r²SCAN run on AlPt4Sc (P4/mmm, tetragonal) finished: density = 15.42 g/cm³, cohesive energy = 6.19 eV/atom, states at Fermi level = 0.182 per eV per atom
r2SCAN+rVV10 run on Bi2SnHg (R-3m, rhombohedral) finished: density = 10.31 g/cm³, energy above competing phases = 100 meV/atom, cohesive energy = 2.23 eV/atom, states at Fermi level = 0.55 per eV per atom
r2SCAN+U+rVV10 run on MnBiF6 (P-1, triclinic) finished: density = 5.52 g/cm³, energy above competing phases = 60 meV/atom
r²SCAN run on Ru2O5 (C2/c, monoclinic) finished: density = 6.33 g/cm³, energy above competing phases = -4 meV/atom, cohesive energy = 4.86 eV/atom, states at Fermi level = 0.05 per eV per atom
r2SCAN+rVV10 run on ZnCoPF (I4/mmm, tetragonal) finished: density = 5.60 g/cm³, energy above competing phases = 342 meV/atom, cohesive energy = 3.68 eV/atom, states at Fermi level = 0.39 per eV per atom
PBEsol run on Rh2Si (Fm-3m, cubic) finished: density = 9.08 g/cm³, energy above competing phases = 81 meV/atom, states at Fermi level = 0.72 per eV per atom [experimental value: Rh2Si (α-Co2Si type, Pnma): density = 9.9 g/cm³]
r²SCAN run on V2CrNi (Ama2) finished: density = 7.14 g/cm³, cohesive energy = 4.44 eV/atom, states at Fermi level = 0.791 per eV per atom
r2SCAN+rVV10 run on Sb2SiS5 (P2/c, monoclinic) finished: density = 3.33 g/cm³, energy above competing phases = 30 meV/atom, cohesive energy = 3.68 eV/atom